mBJ run on Ga₂Al₂NP₃ (C2) finished: hole effective mass mh* harmonically averaged over directions = 0.440 mₑ